## CrSi (P21/c), -3% uniaxial strain along [100]
MGGAC results
density of states within about 0.2 eV of the Fermi level: 0.524 states/eV per atom

## CsMg2Cu2As3 (No. 47)
TASK results
density of states within about 0.2 eV of the Fermi level: 0.451 states/eV per atom